Formula; Space group; System; Functional; Remark; Result
amorphous SiO2 surface bearing 4.1 OH groups per nm²; -; "reaction O-H* + HfCl4 → O-HfCl3* + HCl at a full inhibitor layer of trimethoxy(phenyl)silane (bound by SiPh(OMe)3 + H* → SiC8H11O2* + CH4O; 2.1 per nm²), 1.45 nm² cell, gas at 10 Pa"; transition-state theory on r²SCAN+rVV10; "not checked against measurements; one patch of a glass that a learned potential made; the slab has a lower form; with estimated vibrations"; "Arrhenius activation energy for reaction from the adsorbed state (250 °C) 0.69 eV; log10 A (s⁻¹), reaction from the adsorbed state, 250 °C 13.1; log10 of the rate constant from the adsorbed state in s⁻¹ at 250 °C 6.4; log10 of the rate constant of the reverse reaction in s⁻¹ at 250 °C 10.4; Arrhenius activation energy for desorption of the gaseous product at 250 °C 0.29 eV; log10 of the frequency factor for desorption of the gaseous product in s⁻¹ at 250 °C 15.6"
gas-phase reaction AlBr2Cl → AlBrCl + Br; -; -; RPBE//PBE0-D3(BJ); not checked against measurements; enthalpy change for the reaction at 298 K 366.7 kJ mol⁻¹
amorphous InGaZnO4 (cooled at 270 K/ps); -; "Ga atom (bonded to 4 O; 3.06 Å from the defect) at an O vacancy (charge 0; the missing O was bonded to 2 In and 1 Ga; nearest metals In at 1.7 Å, In at 2.1 Å, Ga at 2.4 Å, Ga at 3.1 Å and Ga at 3.4 Å)"; HSE06 on r²SCAN geometries; "such values missed their lab check; a learned potential made the glass; the structure isn't a minimum in HSE06"; ⁷¹Ga quadrupole coupling C_Q (eQV_zz/h) 16.4 MHz
substitutional Sb on one Al site 5.3 Å below the Al-terminated Al3Ta(110) surface; -; -; rev-vdW-DF2; -; "perpendicular height of antimony measured from the outermost atoms of the clean surface -5.28 Å; distance of Sb from the ideal lattice position 0.06 Å; closest antimony–aluminum contact distance 2.79 Å; closest antimony–tantalum contact distance 2.86 Å; Bader net atomic charge Q(Sb) -1.18 e; maximum relaxation distance of any host atom 0.17 Å"
amorphous In-Ga-Zn oxide (In:Ga:Zn = 10:1:1); -; "In atom (neighbours O at 2.15, 2.16, 2.17 and 2.17 Å; nearest metal In at 3.24 Å; 1.95 Å from the defect) with the most spin in its sphere at an O vacancy (charge +1; the missing O was bonded to 3 In; nearest metals In at 2.0 Å, In at 2.2 Å, In at 2.3 Å, In at 3.1 Å and In at 3.6 Å)"; LAK on r²SCAN geometries; "a learned potential made the glass; it may ionize in a larger cell; this form is never the stable one in HSE06"; "site-projected s spin magnetisation (PAW sphere) 0.086 electrons; on-site p spin magnetisation within the PAW radius 0.073 electrons; l = 2 spin population in the atom's PAW augmentation sphere 0.006 electrons"
the reaction CH3N(CH)CH3* → CH3N(C)CH3* + H* on Rh(111); -; -; rev-vdW-DF2; not checked against measurements; reaction energy with each species adsorbed separately -0.56 eV
MoO(NH3)Cl adsorbed on the Mo/N-terminated (001) surface of β-Mo2N; -; -; rev-vdW-DF2; -; "total net Bader charge summed over the adsorbate atoms -0.60 e; adsorption-induced work function shift Δφ for a surface area of 1.08 nm² per adsorbate -1.01 eV; highest harmonic vibrational frequency of the adsorbate 3465 1/cm"
Ni on free-standing 1L h-BN with a V_B under +6% biaxial strain (tensile); -; -; r²SCAN+rVV10; this method missed its lab check; "−ΔE_ads at the most stable site, relative to the free atom 8.10 eV; E_f at the lowest-energy site (μ_Ni = bulk Ni) -3.26 eV; energy relative to an adatom on the pristine sheet at its deepest site -6.98 eV"
amorphous TiO2 surface bearing 4.1 OH groups per nm²; -; "reaction [C6H6N]* + Ti(NMe2)4 → NMe2* + [C6H6N]Ti(NMe2)3 (Ti(NMe2)4 = tetrakis(dimethylamido)titanium) at a full inhibitor layer of aniline (bound by aniline + OH* → C6H6N* + H2O; 2.7 per nm²), less one molecule per cell,, 1.46 nm² cell"; rev-vdW-DF2//r²SCAN+rVV10; "not checked against measurements; one patch of a glass that a learned potential made"; "ΔE, separated reactants → adsorbed products -0.77 eV; ΔE, separated reactants → separated products -0.04 eV"
the gas-phase protolysis MoH2Cp2 + HCl → MoH2CpCl + CpH; -; -; transition-state theory with Eckart tunneling on PBE0-D3(BJ)//ωB97X-D3(BJ); the same calculation in ωB97M-V missed its lab check on rates; "decadic logarithm of the reaction rate constant in cm³ per molecule per second at 100 °C in the high-pressure limit -28.6; decadic logarithm of the reaction rate constant in cm³ per molecule per second at 200 °C in the high-pressure limit -25.3; decadic logarithm of the reaction rate constant in cm³ per molecule per second at 300 °C in the high-pressure limit -23.1; decadic logarithm of the reaction rate constant in cm³ per molecule per second at 400 °C in the high-pressure limit -21.6"
β-Si3N4(0001) with surface group densities of 6.0 nm⁻² for NH2 and 6.0 nm⁻² for NH; -; "etch step (*N)2SiF2 + H2S(g) → (*N)SiF2(SH) + *NH (H2S breaking the Si-N back bond; once the site has reacted with 1 HF; the site also has a dative bond to *NH2), 1.50 nm² cell"; r²SCAN+rVV10; -; "computed Eg of the thin slab before reaction, surface states included 3.86 eV; computed E_gap (thin slab, incl. surface states, TS) 3.74 eV; computed gap between the highest occupied and lowest unoccupied levels of the thin slab with adsorbed products, including surface states 4.03 eV"
w-AlN:Lu with Lu at 33.3% of cation sites; -; (0001) film at +2% biaxial strain, one quasi-random Al32Lu16N48 cell, uniform polarization reversal through the layered hexagonal structure; HSE06 on r²SCAN+rVV10 geometries; not checked against measurements; activation barrier for ferroelectric switching 219.1 meV per formula unit
unsupported (10-10) slab of corundum-type α-Al2O3 (space group R-3c) containing 12 cation layers; -; indexed on a 4.8 × 4.8 × 13.0 Å cell, with 2 × (O replaced by 2 F) on each face per 62 Å² cell; r²SCAN+rVV10; not checked against measurements; "surface energy σ (mean of both faces, relative to the crystal and free HF and H2O at 0 K) 1.22 J/m²; energy relative to the bulk α (corundum, R-3c) phase and free HF and H2O at 0 K 195.1 meV per cation; substitution energy per O replaced with 2 F, relative to the clean slab, with HF as reactant and H2O as by-product (negative if exothermic) -2.769 eV; magnitude of the vacuum-level offset between the two faces 0.72 eV"
Si-substituted Pbca ZrO2 (antipolar orthorhombic), Si/(all cations) = 6.25%; -; clamped to the polar phase's (111) plane at +2% biaxial strain, in its own lowest orientation, one quasi-random Zr30Si2O64 cell; PBEsol; not checked against measurements; energy with respect to the monoclinic-phase film 48.9 meV per formula unit
inward diffusive transport of H at the mixed Al–Rh termination of RhAl(110); -; the most weakly bound atom of an adsorbed layer of 10.6 H atoms/nm² (8 per cell), with the others left on the surface, from its most stable site on the surface to that up to 2.15 Å deep; BEEF-vdW on rescaled rev-vdW-DF2 geometries; not checked against measurements; effective barrier for the overall process, ZPE not included 1.19 eV
reaction Ir(EtCp)(chd)* + O* → Ir(cyclo[CH2CHCHCHCHCH])(EtCp)* + OH* on Ir(111); -; chd: 1,3-cyclohexadiene; rev-vdW-DF2; -; "transition-state C–H bond length for the bond being broken 1.43 Å; length of the forming H-O bond in the transition state 1.17 Å; imaginary frequency of the transition state (magnitude, rigid slab) 1119 1/cm; q_ads(TS), net Bader charge -0.11 e; E_ZPE(TS) − E_ZPE(IS) -0.11 eV"
elementary step CH2OH* + * → CHOH* + H* on Ni(111); -; -; harmonic transition-state theory on RPBE//rev-vdW-DF2; -; "decadic logarithm of the forward rate coefficient in s⁻¹ at 200 °C 10.6; decadic logarithm of the forward rate coefficient in s⁻¹ at 300 °C 11.1; decadic logarithm of the forward rate coefficient in s⁻¹ at 400 °C 11.5; log10 of the reverse rate constant in s⁻¹ at 300 °C, per site at unit coverages 7.4"
Pd2Si2Y; I4/mmm; -; r²SCAN with spin–orbit coupling; not checked against measurements; "ρλ along the a axis at constant λ 15.0 ×10⁻¹⁶ Ω m²; c-axis ρ₀λ figure of merit in the constant-mean-free-path approximation 7.64 ×10⁻¹⁶ Ω m²; direction-averaged ρ₀λ product (constant mean free path approximation) 11.3 ×10⁻¹⁶ Ω m²"
C2H6 adsorbed on the Hf/N termination of HfN(100); -; -; optB88-vdW//rev-vdW-DF2; "the same calculation in rev-vdW-DF2 missed its lab check on binding energies; the program warned about an electronic state"; "Gibbs free energy change on adsorption (harmonic) at 200 °C and 10 Pa 0.66 eV; Gibbs free energy change on adsorption (harmonic) at 300 °C and 10 Pa 0.86 eV; Gibbs free energy change on adsorption (harmonic) at 400 °C and 10 Pa 1.06 eV"
gas-phase dissociative ionization e⁻ + AlHMe2 → AlMe2 + H⁺ + 2 e⁻; -; -; B2GP-PLYP-D3(BJ)//ωB97X-D3(BJ); not checked against measurements; thermochemical onset at 0 K 17.12 eV
Ni/Si-terminated NiSi(111) with one Si atom 4.9 Å below the surface replaced by S; -; axes b < a < c; RPBE on rescaled rev-vdW-DF2 geometries; the same calculation in rev-vdW-DF2 missed its lab check on pure metals; substitution energy ΔE_sub (S reservoir: H2S gas minus H2, Si reservoir: solid Si) 1.43 eV
single Re-for-Mo substitution in a freestanding 2H-MoS2 monolayer strained in plane to εxx = εyy = −2%; -; -; HSE06; a charge is only barely stable; "lowest-energy charge state for a mid-gap Fermi level 1 e; upper end of the range of stable charges 1 e; smallest stable q (signed) -1 e"
clean (110) surface of RuAl; -; "surface Ru atom (bonded to H, 6 Al and 4 Ru, and to C of the adsorbate; 0.1 Å above the adsorbate-free surface's top heavy atom; one of 2 alike) beside reacted GaEt3 (split into C2H5Ga (on Al and Ru) and 2 × C2H5 (on Ru)), coverage 1.00 per nm²"; r²SCAN ΔSCF on r²SCAN+rVV10 geometries; "its lab check passed, but had no case like this; other products may be lower"; "EB(Ru 3d5/2) − EB(substrate Ru 3d5/2) 0.07 eV; ΔBE_initial(Ru 3d5/2) vs. substrate peak 0.09 eV; ΔBE_final(Ru 3d5/2) vs. substrate peak -0.02 eV"
amorphous In-Ga-Zn oxide (In:Ga:Zn = 1:1:4); -; "Zn atom (bonded to 4 O; 3.63 Å from the defect) at an O vacancy (charge +2; the missing O was bonded to 1 In and 3 Zn; nearest metals Zn at 1.9 Å, Zn at 2.1 Å, In at 2.2 Å, Zn at 2.5 Å and Zn at 3.6 Å)"; HSE06 on r²SCAN geometries; "such values missed their lab check; a learned potential made the glass"; nuclear quadrupole coupling constant C_Q of ⁶⁷Zn -19.1 MHz
elementary step CH_ads → C_ads + H_ads at the Si-terminated CoSi2(111) surface; -; -; optB88-vdW//rev-vdW-DF2; "the same calculation in rev-vdW-DF2 missed its lab check; the surface itself rearranges"; energy barrier for the surface reaction from the adsorbed initial state 1.28 eV
F atom elimination from ZrF4(OH2) upon gas-phase electron capture to leave the ZrF3(OH2)⁻ anion; -; -; B2GP-PLYP-D3(BJ)//ωB97X-D3(BJ); not checked against measurements; thermochemical onset at 0 K 6.02 eV
cleavage of the Ge–Ge bond in the Ge cluster model Ge(GeH3)(OH)2-GeH3 by aqueous HF2⁻; -; 3 further explicit waters, etchant at 1 mol/L, associative path; ωB97M-V/SMD//B3LYP-D4; "this method missed its lab check; the change with temperature is unreliable; a lower path may exist; ωB97M-V's barriers for Ge and SiGe are far above those from measured etch rates"; "Δ‡G at 80 °C (greatest increase from the reactants or any preceding local minimum) 140.8 kJ mol⁻¹; log₁₀(k_TST/s⁻¹) per bond (80 °C, [etchant] = 1 M) -8.0"
Al(C2H5)2Cl adsorbed on θ-CuAl2(001) with Al termination; -; -; rev-vdW-DF2; this method missed its lab check on binding energies; "Gibbs free energy change on adsorption (harmonic) at 200 °C and 10 Pa -0.16 eV; Gibbs free energy change on adsorption (harmonic) at 300 °C and 10 Pa 0.11 eV; Gibbs free energy change on adsorption (harmonic) at 400 °C and 10 Pa 0.37 eV"
H-terminated Si(110); -; "reaction SiH3CH3(g) + H* → SiH2CH3* + H2(g) (exchange with a surface group; the molecule's Si atom gives one of its own H atoms to the leaving group, and takes the surface's) at a surface Si atom, 1.25 nm² cell"; r²SCAN+rVV10; -; "Si-Si distance at the transition state (a bond that the reaction forms) 3.76 Å; TS bond length of the new Si-H bond 2.68 Å; H-H distance at the transition state (a bond that the reaction forms) 1.08 Å; Si-H distance at the transition state (a bond that the reaction breaks, shortest of 3) 1.50 Å; Si-H distance at the transition state (a bond that the reaction breaks, longest of 3) 1.67 Å; lower bound on the imaginary frequency of the transition state 956 1/cm"
gas-phase dissociation Ni(CO)3(CNMe) → Ni(CO)3 + CNMe; -; CNMe: methyl isocyanide; r²SCAN-D4//ωB97X-D3(BJ); not checked against measurements; energy required to break the bond at T = 0 K 1.51 eV
Ca3Zr2O7 (Ruddlesden-Popper); -; (001) film at -2% biaxial strain, space group Cmc21; r²SCAN+rVV10; not checked against measurements; "oxygen character of the valence-band-edge states 0.95; zirconium character of the conduction-band-edge states 0.77; calcium character of the conduction-band-edge states 0.15; oxygen character of the conduction-band-edge states 0.08"
amorphous HfO2 surface bearing 6.7 OH groups per nm²; -; "reaction O-H* + Hf(NEtMe)4 → O-Hf(NEtMe)3* + HNEtMe (Hf(NEtMe)4 = tetrakis(ethylmethylamido)hafnium) at a full inhibitor layer of aniline (bound by aniline + OH* → C6H6N* + H2O; 4.2 per nm²), 1.19 nm² cell"; optB88-vdW//r²SCAN+rVV10; "not checked against measurements; a surface atom is drawn up, over an unknown barrier; an unconfirmed saddle; one patch of a glass that a learned potential made"; "apparent barrier (transition state vs. separated reactants) 0.97 eV; increase in TS energy caused by the inhibitor, relative to the uninhibited surface, each at its best site 3.15 eV"